Calculated properties

Task: estimate the DFT (LDA) result for CoGePtSi [Pmc21] (remark: doubtful: it includes the strain energy of another functional's geometry).
Answer: formation energy -0.57 eV atom⁻¹

Q: What does DFT-PBEsol give for CdHgS2Se2Zn2 [Pm]?
A: The formation energy is -0.54 eV atom⁻¹.

Task: estimate the DFT (LDA) result for MoSeTe [Pm] (remark: doubtful: it includes the strain energy of another functional's geometry).
Answer: formation energy -0.40 eV atom⁻¹

Task: estimate the DFT-PBE result for CGeSiSn [P3m1].
Answer: formation energy 0.39 eV atom⁻¹

Q: What does DFT (LDA) give for NZr2 [P42/mnm] (remark: doubtful: it includes the strain energy of another functional's geometry)?
A: The formation energy is -1.54 eV atom⁻¹.

Task: estimate the DFT-PBE result for InScSe3 [P63/mmc] (remark: doubtful: it includes the strain energy of another functional's geometry).
Answer: formation energy -0.96 eV atom⁻¹

Q: What does DFT-PBEsol give for AgCs5S2Se [Cm] (remark: doubtful: it includes the strain energy of another functional's geometry)?
A: The formation energy is -0.84 eV atom⁻¹.

Task: estimate the PBE+rVV10L result for AlInN6Sc4 [Cmmm].
Answer: formation energy -1.43 eV atom⁻¹

Q: What does DFT-PBEsol give for orthorhombic lanthanum orthotantalate?
A: The formation energy is -3.33 eV atom⁻¹.

In the lab, AlCu (η2, C2/m) shows a formation enthalpy of -39.9 kJ/mol.
Q: What does DFT (LDA) give for AlCu [R-3m]?
A: The formation energy is -0.14 eV atom⁻¹.

Task: estimate the DFT (LDA) result for Al4AsB4N4P3 [P-6m2] (remark: doubtful: it includes the strain energy of another functional's geometry).
Answer: formation energy -0.48 eV atom⁻¹

Q: What does DFT (r2SCAN) give for CaBi2 [Cmcm]?
A: The formation energy is -0.62 eV atom⁻¹.